crystal  space group  case  theory  α_HSE06(589 nm) [per μm]  independent-particle optical dielectric constant from the HSE06 band structure  V_d (HSE06 bands)
Al2GeMgN4  Pmn2_1, #31  wavelength: 589  HSE06 with independent particles  0  4.07  39.0
orthorhombic Bi2O5Si  Cmc2_1, #36  wavelength: 589  HSE06 with independent particles  0  4.27  30.3